DFT results

When substitutional vanadium on the niobium site in C1 Nb1 in Fm-3m (chemical potentials bounded by the elemental phases or spontaneous vacancy formation, competing compounds not considered) is calculated with optB86b-vdW on r2SCAN geometries (remark: not checked against measurements), the solution energy (Nb-rich, V from bulk V) is -0.57 eV and the solution energy (C-rich, V from bulk V) is -0.69 eV.
When one B atom captured by the Si monovacancy in Co1 Si2 in Fm-3m (4 Co and 3 Si around B, counting Si vacancy formation relative to pure Si, B supplied by B2H6 with loss of H2) is calculated with PBEsol on rescaled r2SCAN geometries (remark: not checked against measurements), the solution energy (without zero-point energy) is 1.98 eV and the solution energy (with zero-point energy from r2SCAN) is 1.63 eV.
We ran r2SCAN on a Re_Al center in Al2 Cu1 in I4/mcm (chemical potentials bounded by the elemental phases or spontaneous vacancy formation, competing compounds not considered) (remark: not checked against measurements) and found that its solution energy (Cu-rich, Re from bulk Re) is 0.70 eV and its solution energy (Al-rich, Re from bulk Re) is 0.94 eV.
We ran r2SCAN on a Zr_Mo center in Mo1 Si2 in I4/mmm (remark: not checked against measurements; may not be converged with the cell's size) and found that its solution energy (against bulk Zr and bulk Mo) is 1.33 eV.
When a Rh_Ir center in Ir1 Si1 in Pnma (chemical potentials bounded by the elemental phases or spontaneous vacancy formation, competing compounds not considered) is calculated with PBEsol on r2SCAN geometries (remark: not checked against measurements), the solution energy (Ir-rich, Rh from bulk Rh) is -0.37 eV and the solution energy (Si-rich, Rh from bulk Rh) is -1.83 eV.
When Sn_i in amorphous Cu50Zr50 (inserted into the largest voids, then relaxed, average over sites) is calculated with RPBE on r2SCAN geometries (remark: not checked against measurements; a learned potential made the glass), the solution energy (against bulk Sn) is -0.39 eV.
When interstitial Be in Hf in P63/mmc is calculated with r2SCAN (remark: not checked against measurements), the solution energy (against bulk Be) is 1.76 eV.
We ran PBE0-D3(BJ) on r2SCAN+rVV10 geometries on one NO molecule in As2Se3 glass (lowest-energy solute site in one amorphous cell, centred 2.8 Å from the nearest atom of the solute-free host, minimum solute–host separation r(N–Se) = 2.75 Å) (remark: not checked against measurements; a learned potential made the glass; the search can miss sites where the gas takes an electron or reacts) and found that its solution energy (from the free gas, negative if bound) is -0.16 eV.